Computed values

r²SCAN predicts that LaAuOSe [Cmme] (at 300 K) has a frequency below which heat is carried in 100 nm grains (50%) of 78 cm-1 and a frequency below which heat is carried in 100 nm grains (90%) of 341 cm-1.

r²SCAN+U gives ZnCo2F6 [P-31m, no. 162] (at T = 300 K) a frequency below which heat is carried in 100 nm grains (50%) of 88 cm-1 and a frequency below which heat is carried in 100 nm grains (90%) of 225 cm-1.

r²SCAN gives Cu2CdO4 [I41/a] (at 600 K) a frequency below which heat is carried in 100 nm grains (50%) of 72 cm-1 and a frequency below which heat is carried in 100 nm grains (90%) of 240 cm-1.

r²SCAN+rVV10 gives Ba2YGaTe5 [Cmc2_1, no. 36] (at T = 300 K) a frequency below which heat is carried in 100 nm grains (50%) of 38 cm-1 and a frequency below which heat is carried in 100 nm grains (90%) of 88 cm-1.